Computed values

[DFT (LDA)] InSb (space group Pmna), +3% uniaxial strain along [001], other dimensions held: near-Fermi-level density of states (DOS, window half-width ≈ 0.4 eV) = 0.552 states/eV per atom
[DFT-PBEsol] Ni4Ti3Ge2Si2 (space group Immm), ε_biax = +2% in the (001) plane, all other strains zero: near-Fermi-level density of states (DOS, window half-width ≈ 0.4 eV) = 0.581 states/eV per atom, strain-induced change in total energy = 11.88 meV atom⁻¹, mean biaxial stress (tension positive) = 7.798 GPa
[r2SCAN-L] FeNi8Cu2 intermetallic (space group C2/m): near-Fermi-level density of states (DOS, window half-width ≈ 0.4 eV) = 0.972 states/eV per atom, spin polarization near the Fermi level = -59.29 %, highest spin magnetic moment among all atomic sites = 2.857 Bohr magnetons
[DFT-PBEsol] Ta3W6Mo2 (space group C2/m): near-Fermi-level density of states (DOS, window half-width ≈ 0.4 eV) = 0.438 states/eV per atom, Hill shear modulus = 127.9 GPa, VRH Young's modulus = 333.7 GPa, Poisson's ratio (Hill) = 0.305, longitudinal wave velocity of the polycrystalline aggregate = 5.133 km s⁻¹, speed of sound (shear waves, polycrystal) = 2.720 km s⁻¹
[LAK] TiTa2Mo intermetallic (space group Fm-3m): near-Fermi-level density of states (DOS, window half-width ≈ 0.4 eV) = 1.279 states/eV per atom
[DFT-PBEsol] FeNbF6 (space group Fm-3m), spins alternating (311) planes: near-Fermi-level density of states (DOS, window half-width ≈ 0.4 eV) = 0.744 states/eV per atom, highest spin magnetic moment among all atomic sites = 3.419 Bohr magnetons, E − EFM (reference started ferromagnetic) = 115.8 meV per Fe atom
[GAM] lanthanum bismuth sulfide (La4BiS7) (space group P-4m2): near-Fermi-level density of states (DOS, window half-width ≈ 0.4 eV) = 0.317 states/eV per atom
[BLYP] titanium vanadium oxide (TiVO4) (space group Pmc21), +0.75% (001) biaxial strain: near-Fermi-level density of states (DOS, window half-width ≈ 0.4 eV) = 0.212 states/eV per atom, spin polarization near the Fermi level = 77.32 %, highest spin magnetic moment among all atomic sites = 0.981 Bohr magnetons